DFT results

When a substitutional iron dopant in diamond cubic Si (charge +1, spin 3/2, about Cs symmetry, nucleus: Si with 4 Si at 2.32 to 2.36 Å, 3.95 Å from the atom with the most spin, mean of 2 alike) is calculated with HSE (remark: not fully relaxed; may be spin-contaminated; not a gapped ground state in this method; sensitive to the k-mesh), the Voronoi atomic spin population ρ is 0.014 electrons, the site-projected net spin of s character (PAW sphere) is 0.001 electrons and the atomic p spin population ρp (PAW sphere) is 0.007 electrons.